Rb4CdCl6 in R-3c, #167
functional: r²SCAN+SOC
valence spin splitting: 0.00 meV
valence spin splitting coefficient α: 0.00 eV Å
conduction spin splitting: 0.00 meV
conduction spin splitting coefficient α: 0.00 eV Å

C26H30N12O8 in P-1, #2
functional: r²SCAN+SOC
valence spin splitting: 0.00 meV
valence spin splitting coefficient α: 0.00 eV Å
conduction spin splitting: 0.00 meV
conduction spin splitting coefficient α: 0.00 eV Å

Ba5Cu2S6 in Pbam, #55
functional: r²SCAN+SOC
valence spin splitting: 0.00 meV
valence spin splitting coefficient α: 0.00 eV Å
conduction spin splitting: 0.00 meV
conduction spin splitting coefficient α: 0.00 eV Å

LiAgPtCl6 in P-31c, #163
functional: r²SCAN+SOC
valence spin splitting: 0.00 meV
valence spin splitting coefficient α: 0.00 eV Å
conduction spin splitting: 0.00 meV
conduction spin splitting coefficient α: 0.00 eV Å